DFT results

## alpha-cristobalite SiO2(101) with 4.9 surface hydroxyls per nm² present as single silanols, bis(ethylcyclopentadienyl)ruthenium adsorbed on a full inhibitor layer of (dimethylamino)trimethylsilane (bound by SiMe3(NMe2) + H* → SiC3H9* + C2H7N; 2.5 per nm²), at a gas pressure of 10 Pa, in a 1.63 nm² simulation cell
transition-state theory on r²SCAN+rVV10 results
remark: not checked against measurements; with estimated vibrations
common logarithm of the fraction of sites occupied by the intact molecule at equilibrium at 250 °C, disregarding reactions: -9.1

## amorphous Si3N4 with 4.3 NH2 and 4.3 NH per nm², HfI4 adsorbed, 1.16 nm² cell, gas at 10 Pa
transition-state theory on optB88-vdW//r²SCAN+rVV10 results
remark: not checked against measurements; includes a surface proton's move; one patch of a glass that a learned potential made; the slab has a lower form
common logarithm of the fraction of sites occupied by the intact molecule at equilibrium at 250 °C, disregarding reactions: 0.0

## bare Ru(0001) slab, (diisopropylamino)silane adsorbed on a full inhibitor layer of (dimethylamino)trimethylsilane (bound by SiMe3(NMe2) → SiC5H14N* + ½ H2; 1.9 per nm²), at a gas pressure of 10 Pa, in a 1.57 nm² simulation cell
transition-state theory on r²SCAN+rVV10 results
remark: not checked against measurements; with estimated vibrations
common logarithm of the fraction of sites occupied by the intact molecule at equilibrium at 250 °C, disregarding reactions: -9.2

## bare Cu(111), (cyclopentadienyl)trimethoxohafnium adsorbed, 0.88 nm² cell, gas at 10 Pa
transition-state theory on r²SCAN+rVV10 results
common logarithm of the fraction of sites occupied by the intact molecule at equilibrium at 250 °C, disregarding reactions: -3.9